Within r2SCAN, the (100) LaPtAlSi₂ surface (I4mm, no. 107) (film 13.0 angstroms in thickness) is found to have a computed band gap of 0.00 eV.

A Ni-for-Zn substitution in chalcopyrite ZnSnAs₂ (1-in-8 replacement) was studied in r2SCAN+rVV10 (remark: doubtful: the moment doesn't fit the electron count, so bands are partly filled on this k-mesh), where its total magnetic moment per cell equals 1.185 μB and its largest single-site spin moment (m_max) equals 0.709 μB.